Calculated properties

We ran PBE0@PBE on Ba2NCl (No. 166) and found that its calculated energy gap is 2.70 eV.

When CsH2I (No. 59) (+2.4% (001) biaxial strain, out-of-plane dimension fixed) is calculated with HSE06, the calculated energy gap is 5.41 eV.

We ran HSE06 on MgPt2In (No. 139) (-1.5% (001) biaxial strain) and found that its calculated energy gap is 0.00 eV.

When Ag2SrGeCl6 (No. 146) is calculated with B3PW91, the calculated energy gap is 4.73 eV.

When InB3P2As2 (No. 8) is calculated with GAM, the calculated energy gap is 0.42 eV.

We ran HSEsol on HfZr3Al4 (No. 8) and found that its calculated energy gap is 0.00 eV.

We ran HSE06 on InFeB2O6 (No. 148) (-1% strain applied along the [11-20] axis) (remark: not the ground state) and found that its calculated energy gap is 3.53 eV.

When AgCuAl2Te4 (No. 121) is calculated with LDA, the calculated energy gap is 0.62 eV.

When stannite Cu2ZnSiTe4 (No. 121) (+1.2% (100) biaxial strain) is calculated with HSE06, the calculated energy gap is 1.07 eV. As measured, unstrained Cu2ZnSiTe4 (stannite, I-42m) has a band gap of 1.47 eV (300 K, direct).

We ran MS0 on BaPbMo2O6 (No. 225) and found that its calculated energy gap is 0.00 eV.

We ran r²SCAN on PbSn4SeTe4 (I4mm) (+3% biaxial strain in the (100) plane) (remark: doubtful: the gap is so narrow that the bands may be crossed or inverted) and found that its calculated energy gap is 0.09 eV.

When LiC2HO2 (No. 2) (-1.5% strain applied along the [100] axis) is calculated with HSE06, the calculated energy gap is 4.41 eV.